1. UFeSi (Pnma): SOGGA density of states within about 0.4 eV of the Fermi level 1.580 states/eV per atom